{"formula": "MgLaCuGa", "sg": "F-43m", "xc": "r²SCAN", "electrical resistivity at 300 K [μΩ cm]": 30}
{"formula": "CaMgSi2Al", "sg": "I-4m2", "case": "on the lattice of CaMgGa2Al", "xc": "GGA-PBEsol", "electrical resistivity at 300 K [μΩ cm]": 26}
{"formula": "RuIr2", "sg": "I4/mmm", "case": "on the lattice of RuPt2", "xc": "GGA-PBEsol", "electrical resistivity at 300 K [μΩ cm]": 8}
{"formula": "Au3ZnAl2", "sg": "P4/mmm", "case": "on the lattice of Ni3ZnAl2", "xc": "r²SCAN", "remark": "doubtful", "electrical resistivity at 300 K [μΩ cm]": 6}
{"formula": "V2RhC", "sg": "P6_3/mmc", "xc": "GGA-PBEsol", "electrical resistivity at 300 K [μΩ cm]": 22}
{"formula": "TiCuZnAl", "sg": "F-43m", "case": "on the lattice of TiPdZnAl", "xc": "r²SCAN", "electrical resistivity at 300 K [μΩ cm]": 27}
{"formula": "WAl", "sg": "P4/nmm", "xc": "r²SCAN", "electrical resistivity at 300 K [μΩ cm]": 14}
{"formula": "NbTiC2", "sg": "P4/mmm", "case": "on the lattice of ZrTiC2", "xc": "GGA-PBEsol", "electrical resistivity at 300 K [μΩ cm]": 25}
{"formula": "Sc2SbSe", "sg": "R3m", "case": "on the lattice of Sc2SbTe", "xc": "GGA-PBEsol", "electrical resistivity at 300 K [μΩ cm]": 93}
{"formula": "TaZrVN3", "sg": "P3", "case": "on the lattice of TaNbVN3", "xc": "r²SCAN", "electrical resistivity at 300 K [μΩ cm]": 51}
{"formula": "SrZn2AlGe", "sg": "I4mm", "xc": "r²SCAN", "electrical resistivity at 300 K [μΩ cm]": 17}
{"formula": "molybdenum mononitride (MoN)", "sg": "P6_3/mmc", "case": "at 4.5 GPa", "xc": "GGA-PBEsol", "electrical resistivity at 300 K [μΩ cm]": 14}
{"formula": "Ca2Ag3", "sg": "Immm", "xc": "GGA-PBEsol", "electrical resistivity at 300 K [μΩ cm]": 11}
{"formula": "Ta2RhNiCu2Al2", "sg": "P-4m2", "case": "on the lattice of Hf2RhNiCu2Al2", "xc": "r²SCAN", "electrical resistivity at 300 K [μΩ cm]": 57}
{"formula": "Hf2PdAl3", "sg": "R-3m", "xc": "r²SCAN", "electrical resistivity at 300 K [μΩ cm]": 28}
{"formula": "CuZnGa", "sg": "P-62m", "xc": "r²SCAN", "electrical resistivity at 300 K [μΩ cm]": 12}